Calculated properties

1. adsorbed CHCHCHC on Ru(0001) with preadsorbed N at 3.9 atoms/nm², in-plane cell area 1.02 nm²: optB88-vdW//rev-vdW-DF2 (remark: the same calculation in rev-vdW-DF2 missed its lab check on clean surfaces; the layer rearranges into a higher form than its reference, and a lower one may exist; the search may have missed a lower arrangement of the layer) ΔE$_{f}$ [CH$_{4}$(g)/H$_{2}$(g) reference] 4.10 eV, change in adsorption energy relative to the clean surface (positive = weaker binding) 0.89 eV